Computed values

* 2H-WS2, point defect N(S), in the growth that favours it most: r2SCAN+rVV10 with HSE06 band edges ΔE_f(q = 0) with the Fermi energy at the VBM 1.44 eV, ΔE_f(q = -1) with the Fermi energy at the VBM 1.73 eV